Calculated properties

| formula | system | theory | H-Sn distance at the transition state (a bond that the reaction forms) [Å] | Si-Cl distance at the transition state (a bond that the reaction forms) [Å] | H-Si distance at the transition state (a bond that the reaction breaks) [Å] | Sn-Cl distance at the transition state (a bond that the reaction breaks) [Å] | lower bound on the transition state's imaginary frequency [cm-1] |
|---|---|---|---|---|---|---|---|
| Cl/Ge(001)-(2×1) | reaction SiH4(g) + Cl* → H* + SiH3Cl(g) (exchange with a surface group; the two bonds swap partners) at a surface Sn atom next to Ge, 2.56 nm² cell | r2SCAN+rVV10 | 1.90 | 2.39 | 1.71 | 2.59 | 332 |